Computed values

InGaZnO4 in the amorphous phase, Zn atom (neighbours O at 1.90, 2.02, 2.03, 2.15 and 2.35 Å; nearest metal Zn at 2.72 Å; 3.85 Å from the defect) at interstitial H (charge 0; as H on metal; nearest metals Zn at 1.7 Å, Ga at 2.2 Å, Zn at 2.8 Å, Ga at 2.8 Å and Ga at 3.0 Å)
functional: r2SCAN
remark: a learned potential made the glass; the isotropic part lacks core polarization; this form is never the stable one in HSE06
isotropic ⁶⁷Zn hyperfine coupling constant: -6.3 MHz
smallest-magnitude ⁶⁷Zn A-tensor principal component: -5.5 MHz
intermediate-magnitude principal value of the ⁶⁷Zn hyperfine tensor: -6.1 MHz
largest-magnitude principal component of the zinc-67 hyperfine interaction: -7.3 MHz